Computed values

Q: What does DFT (LDA) give for the Pb3 S2 Se4 Sn3 (10-10) surface (P-3m1) (10.9 Å thick layer) (remark: doubtful: it includes the strain energy of another functional's geometry)?
A: The surface energy σ is 0.49 J/m².

Q: What does sX-LDA give for the F8 Si1 Sr2 (001) surface (C2/m) (4.4 Å thick layer)?
A: The E$_{vac}$ − E$_{VBM}$ is 10.15 eV.

Task: estimate the DFT (LDA) result for a sheet of S2 Se4 Sn2 Zr1 (Cm) (1 monolayer).
Answer: calculated direct band gap 0.777 eV

Q: What does DFT-r2SCAN give for tin substituting for gallium (site 3 of 4) in Al1 As1 Ga2 Sb2 (Pm) (substituted fraction x = 1/8) (remark: doubtful)?
A: The substitution energy E$_{sub}$ is 1.11 eV.

Q: What does MACE-MPA-0 (machine-learned potential) give for Ga2 Ni1 V1 (P4/mmm)?
A: The C44 is 76.72 GPa, the ν$_{H}$ is 0.323, the longitudinal acoustic velocity (polycrystalline average) is 5.053 km s⁻¹, the shear sound speed (polycrystalline) is 2.583 km s⁻¹ and the θ$_{D}$ from elastic constants is 363.8 K.

Task: estimate the DFT-PBEsol result for a neutral germanium vacancy in Ge2 Ni1 (Fm-3m) (simulation box of 24 atoms).
Answer: density of states within about 0.4 eV of the Fermi energy 0.395 states/eV per atom

Q: What does OFR2 give for the (11-20) surface of MgZn2O3 (P-3m1) (7.5 Å film)?
A: The CBM depth below vacuum is 4.26 eV.

Task: estimate the DFT-r2SCAN result for a neutral selenium vacancy (site 3 of 8) in ordered Sn$_{0.5}$Ge$_{0.5}$Se (Cm) (simulation box of 48 atoms) (remark: doubtful: the cells may differ in a second way, such as a distortion that only some of them made, so their differences needn't come from the stated change).
Answer: avg. 1NN radial relaxation around the defect (+ outward, − inward) -0.142 Å and maximum host-atom displacement Δr$_{max}$ 0.548 Å